First-principles data

According to r2SCAN, ZrHf₂CN₂ [Immm] has a formation energy from the elements of -1.70 eV/atom. At the r2SCAN level, ordered InAs₀.₇₅Sb₀.₂₅ [P1] shows an a-axis lattice constant of 6.228 Å, a b of 7.607 Å and a c-axis length of 11.65 Å. According to r2SCAN, Hf3TiCr2Ir2 [I4mm] (remark: doubtful) has an isotropic Poisson ratio (VRH) of 0.301, a longitudinal sound speed in the polycrystalline material of 4.502 km/s, a transverse sound velocity v_t of the polycrystalline aggregate of 2.403 km/s and a Debye characteristic temperature from elastic data of 314.5 K. At the r2SCAN level, the AlTa₂C (112̄0) surface [R3m] (9.2 Å thick) shows a specific surface energy of 2.95 J/m^2. According to mBEEF, Zn₂AuPd₈ [C2/m] (remark: doubtful: it includes the strain energy of another functional's geometry) has a formation energy from the elements of -0.28 eV/atom. At the MVS level, the Ni₂TaTiSi₂ (010) surface [Amm2] (7.9 Å thick) shows a vacuum work function of 4.50 eV. At the PBEsol level, ε1-Cu3Ge [Pmmn] shows a formation energy from the elements of -0.04 eV/atom. According to revTPSS, Se substituting for Te in MgPtTe [F-43m] (1 in 8) has an average DOS within approximately ±0.4 eV of the Fermi level of 0.186 states/eV per atom.